Simulation summary

| compound | symmetry | functional | computed E_gap [eV] |
|---|---|---|---|
| Co2VGeSi2 | P4/mmm | PBEsol+SOC | 0.00 |
| Al3 B1 P4 | R3m | HSE06 | 1.88 |